Computed values

r²SCAN+U+rVV10 run on Hg2In3TiCl6 (space group No. 12) finished: computed Eg = 0.00 eV
r²SCAN+rVV10 run on Cr4SnTe8 (space group No. 166) finished: DOS-weighted average of E − EF over occupied Te 5s states = -10.98 eV, 5p orbital population per Te atom (occupied states) = 4.4, DOS-weighted average of E − EF over occupied Te 5p states = -2.50 eV